Calculations on BaGaSiH in Cm with PET-OMAD-S (machine-learned potential) yield a K_0 of 49 GPa.
Calculations on GaAl2P2As in I-4m2 with PET-MAD-S 1.6 (machine-learned potential) yield a K_0 of 74 GPa.
With SevenNet-l3i5 (machine-learned potential), we obtain for TiNbCo6 in P-6m2 a K_0 of 212 GPa.
Calculations on B2 W0.5Mo0.5 in Pm-3m with DFT (PBEsol) yield a K_0 of 304 GPa.
With DFT (PBEsol), we obtain for Mg3SbAs in C2/m a K_0 of 49 GPa.
Calculations on rocksalt AgBr with DFT (PBEsol) yield a K_0 of 52 GPa. Measurements on it find a bulk modulus of 40.5 GPa (rock salt, single crystal, 300 K, adiabatic, from single-crystal elastic constants, ultrasonic pulse).
With DFT (PBEsol), we obtain for rock-salt SrSe in Fm-3m a K_0 of 45 GPa. Experiment gives SrSe (Fm-3m) a bulk modulus of 45 GPa.
Calculations on tetragonal perovskite PbTiO3 (-1% biaxial strain in the (001) plane) with DFT (PBEsol) yield a K_0 of 69 GPa. In experiments on unstrained PbTiO3 (P4mm), the bulk modulus is 81.56 GPa.
Calculations on the indium copper antimonide InCu2Sb in P-6m2 with PET-MAD-S 1.6 (machine-learned potential) yield a K_0 of 83 GPa.
Calculations on ordered Cd0.5Mg0.5S in R3m with PET-OMAD-S (machine-learned potential) yield a K_0 of 58 GPa.
With DFT (PBEsol), we obtain for TaNb2CN2 in P-6m2 a K_0 of 325 GPa.
With PET-OMAD-S (machine-learned potential), we obtain for LiRhGa2 intermetallic in Fm-3m a K_0 of 115 GPa.